Simulation summary

r2SCAN meta-GGA predicts that CsBrF (space group I4/mmm, no. 139) has an elastic constant C44 of 4.81 GPa, a Poisson's ratio (Hill average) of 0.327, a longitudinal speed of sound in a polycrystal of 2.721 km/s, a transverse speed of sound in a polycrystal of 1.379 km/s and an elastic Debye temperature of 146.7 K.

SevenNet-l3i5 (machine-learned potential) predicts that MgAl₂B₆ (space group P6/mmm, no. 191) has an elastic constant C44 of 5.79 GPa and a Poisson's ratio (Hill average) of 0.359.

PET-OMat-S (machine-learned potential) gives Nb₂CrCo (space group P4/mmm, no. 123) an elastic constant C44 of 46.07 GPa, a Poisson's ratio (Hill average) of 0.362, a longitudinal speed of sound in a polycrystal of 5.612 km/s, a transverse speed of sound in a polycrystal of 2.607 km/s and an elastic Debye temperature of 357.1 K.

DFT (PBEsol) gives Hg₃S₂Se (space group P3m1, no. 156) an elastic constant C44 of 12.88 GPa, a Poisson's ratio (Hill average) of 0.379, a longitudinal speed of sound in a polycrystal of 3.139 km/s, a transverse speed of sound in a polycrystal of 1.384 km/s and an elastic Debye temperature of 156.0 K.

MACE-MPA-0 (machine-learned potential) predicts that MnCo₄Al₅ (space group P4/mmm, no. 123) has an elastic constant C44 of 135.5 GPa, a Poisson's ratio (Hill average) of 0.237, a longitudinal speed of sound in a polycrystal of 7.001 km/s, a transverse speed of sound in a polycrystal of 4.111 km/s and an elastic Debye temperature of 594.6 K.

MACE-MPA-0 (machine-learned potential) predicts that ordered Ba₀.₅Ca₀.₅Au (space group P4/mmm, no. 123) has an elastic constant C44 of 14.98 GPa, a Poisson's ratio (Hill average) of 0.289, a longitudinal speed of sound in a polycrystal of 2.625 km/s, a transverse speed of sound in a polycrystal of 1.431 km/s and an elastic Debye temperature of 155.8 K.

DFT (PBEsol) gives MgPd₂Cu (space group Fm3̄m, no. 225) an elastic constant C44 of 89.94 GPa, a Poisson's ratio (Hill average) of 0.332, a longitudinal speed of sound in a polycrystal of 4.892 km/s, a transverse speed of sound in a polycrystal of 2.455 km/s and an elastic Debye temperature of 340.1 K.

MACE-MPA-0 (machine-learned potential) gives VWAl (space group P3m1) an elastic constant C44 of 59.58 GPa, a Poisson's ratio (Hill average) of 0.341, a longitudinal speed of sound in a polycrystal of 5.705 km/s, a transverse speed of sound in a polycrystal of 2.801 km/s and an elastic Debye temperature of 382.4 K.

PET-OMat-S (machine-learned potential) gives HfZr2Fe9 (space group R-3m) an elastic constant C44 of 60.24 GPa, a highest zone-centre vibration of the computed cell of 344.9 cm⁻¹, a Poisson's ratio (Hill average) of 0.276, a longitudinal speed of sound in a polycrystal of 4.926 km/s, a transverse speed of sound in a polycrystal of 2.739 km/s and an elastic Debye temperature of 379.1 K.

PET-MAD-S 1.6 (machine-learned potential) gives BaCu₄P₂ (space group R3̄m, no. 166) an elastic constant C44 of 24.32 GPa, a Poisson's ratio (Hill average) of 0.367, a longitudinal speed of sound in a polycrystal of 4.297 km/s, a transverse speed of sound in a polycrystal of 1.969 km/s and an elastic Debye temperature of 258.9 K.

PET-MAD-S 1.6 (machine-learned potential) predicts that SrCa2Au3 (space group P4/mmm) has an elastic constant C44 of 22.54 GPa, a Poisson's ratio (Hill average) of 0.303, a longitudinal speed of sound in a polycrystal of 3.055 km/s, a transverse speed of sound in a polycrystal of 1.624 km/s and an elastic Debye temperature of 185.1 K.

PET-OMat-S (machine-learned potential) gives SrCaNi3 (space group P3m1) an elastic constant C44 of 5.33 GPa and a Poisson's ratio (Hill average) of 0.296.

PET-MAD-S 1.6 (machine-learned potential) predicts that Zr₂Pt₂AlBi (space group I4̄2d, no. 122) has an elastic constant C44 of 46.28 GPa, a Poisson's ratio (Hill average) of 0.340, a longitudinal speed of sound in a polycrystal of 4.301 km/s, a transverse speed of sound in a polycrystal of 2.117 km/s and an elastic Debye temperature of 254.6 K.

PET-OMat-S (machine-learned potential) predicts that Sc3Fe8Ga (space group R3m) has an elastic constant C44 of 59.61 GPa and a Poisson's ratio (Hill average) of 0.187.

PET-OMat-S (machine-learned potential) gives SrIr₂As₂ (space group I4/mmm, no. 139) an elastic constant C44 of 6.58 GPa and a Poisson's ratio (Hill average) of 0.374.

PET-OMat-S (machine-learned potential) gives B₄Si₄Ge₄AsP₃ (space group P4̄, no. 81) an elastic constant C44 of 94.89 GPa, a highest zone-centre vibration of the computed cell of 731.9 cm⁻¹, an energy of mixing from BSiGeAs and BSiGeP in the P-4 structure of 7.880 meV/atom, a Poisson's ratio (Hill average) of 0.197, a Vickers hardness (empirical estimate) of 11.96 GPa and a longitudinal speed of sound in a polycrystal of 7.377 km/s.

r2SCAN meta-GGA predicts that TiGeO4 (space group I41/a) has an elastic constant C44 of 25.04 GPa and a Poisson's ratio (Hill average) of 0.372.

DFT (PBEsol) predicts that ZnIn₂SnSb₄ (space group I4̄2m, no. 121) has an elastic constant C44 of 27.91 GPa, a Poisson's ratio (Hill average) of 0.293, a longitudinal speed of sound in a polycrystal of 3.592 km/s, a transverse speed of sound in a polycrystal of 1.944 km/s and an elastic Debye temperature of 201.6 K.

SevenNet-0 (machine-learned potential) gives K₂MnReF₁₂ (space group R3̄m, no. 166) an elastic constant C44 of 5.06 GPa, a highest zone-centre vibration of the computed cell of 668.8 cm⁻¹, an energy of mixing from KReF6 and KMnF6 in the R-3m structure of -98.11 meV/atom, a Poisson's ratio (Hill average) of 0.387, a longitudinal speed of sound in a polycrystal of 2.672 km/s and a transverse speed of sound in a polycrystal of 1.149 km/s.

PET-OMat-S (machine-learned potential) gives Co₂PtRh₁₂ (space group I4/m, no. 87) an elastic constant C44 of 162.3 GPa, a highest zone-centre vibration of the computed cell of 224.5 cm⁻¹, an energy of mixing from PtRh4 and CoRh4 in the I4/m structure of 0.115 meV/atom, a Poisson's ratio (Hill average) of 0.257, a longitudinal speed of sound in a polycrystal of 5.634 km/s and a transverse speed of sound in a polycrystal of 3.220 km/s.

MACE-MPA-0 (machine-learned potential) gives CaNiCN (space group P4/nmm, no. 129) an elastic constant C44 of 77.01 GPa, a Poisson's ratio (Hill average) of 0.280, a longitudinal speed of sound in a polycrystal of 6.911 km/s, a transverse speed of sound in a polycrystal of 3.821 km/s and an elastic Debye temperature of 562.2 K.

PET-OMat-S+D3(BJ) (machine-learned potential) predicts that Hf₄TeS₃H₄Br₄ (space group R3m, no. 160) has an elastic constant C44 of 3.30 GPa, a highest zone-centre vibration of the computed cell of 1389 cm⁻¹, an energy of mixing from HfSHBr and HfTeHBr in the R3m structure of 4.471 meV/atom and a Poisson's ratio (Hill average) of 0.291.

WC gives RbLi₂F₃ (space group I4/mmm, no. 139) an elastic constant C44 of 16.41 GPa.

PET-OMat-S (machine-learned potential) predicts that MgTiNi₂Bi₂ (space group I4̄2d, no. 122) has an elastic constant C44 of 45.56 GPa, a highest zone-centre vibration of the computed cell of 242.3 cm⁻¹, a Poisson's ratio (Hill average) of 0.271, a longitudinal speed of sound in a polycrystal of 4.147 km/s, a transverse speed of sound in a polycrystal of 2.326 km/s and an elastic Debye temperature of 286.8 K.